Calculated properties

TiSi3C4 (P-4m2, no. 115) (at 4 GPa) was studied in DD-r²SCANH, where its computed min. direct gap equals 2.225 eV.

Cu2ZnSiS2Se2 (Fmm2) (at 6 GPa) was studied in HSE, where its length of lattice vector a equals 7.385 Å, its b lattice parameter equals 7.538 Å, its lattice parameter c equals 10.63 Å, its calculated density equals 4.967 g/cm³, its average nearest-neighbor distance ⟨d_NN⟩ equals 2.213 Å and its smallest first-neighbour distance of silicon equals 2.131 Å.

Within r²SCAN, VNb (Cmmm, no. 65) (on the lattice of TaNb) is found to have an average DOS within approximately ±0.2 eV of the Fermi level of 1.975 states/eV per atom and a mean carrier speed at the Fermi energy of 3.511 10⁵ m/s.

BaAlGeF (P4/nmm) was studied in r²SCAN, where its lowest zone-centre optic mode frequency (negative when imaginary) equals 74.43 cm⁻¹.

NaBaSF (P4/nmm, no. 129) was studied in LDA (remark: without LO-TO splitting), where its highest optical phonon frequency at Γ equals 330 cm⁻¹.

BaIn2Ga2 (I4/mmm) (+3.6% biaxial strain in the (110) plane) was studied in PET-MAD-S 1.6 (machine-learned potential), where its strain energy per atom equals 17.06 meV atom⁻¹ and its mean biaxial stress (tension positive) equals 2.728 GPa.

Within PET-OMAD-S (machine-learned potential), TiPtSi (P6_3mc, no. 186) is found to have a bulk modulus K of 168 GPa.

Within SevenNet-l3i5 (machine-learned potential), Y4Se3STe2 (C2) is found to have a volume per atom of 32 Å³/atom.

Within PET-OMat-S (machine-learned potential), Al6P5Sb (P3m1) is found to have an elastic constant C44 of 35.09 GPa, a Poisson's ratio (Hill) of 0.269, a hardness (Vickers, empirical estimate) of 6.055 GPa, a longitudinal wave velocity of the polycrystalline aggregate of 6.809 km/s, a polycrystalline transverse sound velocity of 3.829 km/s and a Debye temperature from elastic constants of 451.4 K.

Sc2CF2 (P-3m1, no. 164) was studied in GGA-PBEsol, where its electron band mass equals 0.60 m_e.

Pb3Zn2S3Te2 (R3m, no. 160) was studied in GGA-PBEsol, where its formation energy from the elements equals -0.4 eV/atom.

ordered Mg0.2Cd0.2Zn0.6O (Imm2, no. 44) was studied in rSCAN, where its electron band mass equals 0.21 m_e.

BiGeTe2 (R-3m, no. 166) was studied in HSE, where its lowest zone-centre optic mode frequency (negative when imaginary) equals 21.99 cm⁻¹.

Within r²SCAN+D3(BJ), ordered Sn0.25Ge0.75S0.5Se1.5 (Pm, no. 6) is found to have a length of lattice vector a of 6.252 Å, a b lattice parameter of 3.610 Å, a lattice parameter c of 12.25 Å, a calculated density of 5.252 g/cm³, an average nearest-neighbor distance ⟨d_NN⟩ of 2.516 Å and a β angle of the conventional unit cell of 90.28 °.

Within PET-OMat-S (machine-learned potential), TiMo6 (R-3m) (remark: without LO-TO splitting) is found to have a highest optical phonon frequency at Γ of 273 cm⁻¹.

ZnTaN2 (P4/mmm, no. 123) (on the lattice of MgTaN2) was studied in TPSS, where its average DOS within approximately ±0.2 eV of the Fermi level equals 0.199 states/eV per atom and its mean carrier speed at the Fermi energy equals 8.392 10⁵ m/s.

MgScNO (P4/mmm) (at 6 GPa) was studied in mBJ, where its computed min. direct gap equals 1.896 eV.

LaAuGa6 (P4/mmm, no. 123) was studied in GGA-PBEsol, where its average DOS within approximately ±0.2 eV of the Fermi level equals 0.271 states/eV per atom, its Hill shear modulus equals 39.76 GPa, its Young's modulus E in the Hill approximation equals 103.1 GPa, its elastic constant C11 equals 123.1 GPa, its elastic constant C12 equals 61.31 GPa and its elastic constant C13 equals 62.18 GPa.

Zr2Nb2CoIrSi4 (C222) was studied in MACE-MPA-0 (machine-learned potential), where its formation energy from the elements equals -0.6 eV/atom.

brownmillerite barium indium oxide (+2% biaxial strain in the (001) plane, other dimensions held) was studied in r²SCAN, where its lowest zone-centre optic mode frequency (negative when imaginary) equals 76.65 cm⁻¹.

Within PET-MAD-S 1.6 (machine-learned potential), Fr2BaCl4 (I4/mmm, no. 139) (on the lattice of Fr2PbCl4) (remark: without LO-TO splitting) is found to have a highest optical phonon frequency at Γ of 314 cm⁻¹.

Within HSE06+D3(BJ), Nb2CP2 (C2/m) is found to have an average DOS within approximately ±0.2 eV of the Fermi level of 0.217 states/eV per atom, a Hill shear modulus of 148.3 GPa, a Young's modulus E in the Hill approximation of 364.0 GPa, a Poisson's ratio (Hill) of 0.227, a longitudinal wave velocity of the polycrystalline aggregate of 8.001 km/s and a polycrystalline transverse sound velocity of 4.755 km/s.

ordered W0.5Mo0.5Pt (Pmmm, no. 47) was studied in r²SCAN, where its computed band-gap energy equals 0.0 eV.

TaNiIr2 (I-4m2, no. 119) was studied in GGA-PBEsol, where its elastic constant C13 equals 226.5 GPa, its elastic constant C33 equals 474.7 GPa, its elastic constant C44 equals 158.8 GPa, its Poisson's ratio (Hill) equals 0.310, its longitudinal wave velocity of the polycrystalline aggregate equals 5.117 km/s and its polycrystalline transverse sound velocity equals 2.687 km/s.

MnFeB2 (Amm2, no. 38) (+4.5% biaxial strain in the (001) plane) was studied in r²SCAN, where its volume per atom equals 9 Å³/atom.

Hf2ZrRh (P4/mmm, no. 123) (+1.6% uniaxial strain along [110]) was studied in HSE, where its average DOS within approximately ±0.2 eV of the Fermi level equals 0.702 states/eV per atom, its mean carrier speed at the Fermi energy equals 4.192 10⁵ m/s, its strain energy per atom equals 2.607 meV atom⁻¹ and its σ_uniaxial (tensile > 0) equals 2.518 GPa.

iridium (R-3m, no. 166) was studied in GGA-PBEsol, where its (ρλ)_ab equals 4.282 10⁻¹⁶ Ω m² and its ρλ figure of merit for c-axis transport equals 5.385 10⁻¹⁶ Ω m².

Ta2HfB6 (P6/mmm, no. 191) was studied in SevenNet-0 (machine-learned potential), where its elastic constant C44 equals 75.45 GPa, its Poisson's ratio (Hill) equals 0.363, its longitudinal wave velocity of the polycrystalline aggregate equals 6.031 km/s, its polycrystalline transverse sound velocity equals 2.800 km/s and its Debye temperature from elastic constants equals 443.5 K.

Within GGA-PBEsol, MgYScHfO6 (R3) (-2.4% biaxial strain in the (0001) plane) is found to have a volume per atom of 12 Å³/atom.

Within GGA-PBEsol, VPd2Ni (P4/mmm, no. 123) (on the lattice of VPd2Au) (remark: without LO-TO splitting) is found to have a highest optical phonon frequency at Γ of 215 cm⁻¹.

Within r²SCAN, SrLaAgS3 (C2/m) is found to have a highest Γ-point phonon frequency of the simulation cell of 295.1 cm⁻¹.

Cs2CdTe2 (Ibam) was studied in GGA-PBEsol, where its static dielectric constant κ equals 9.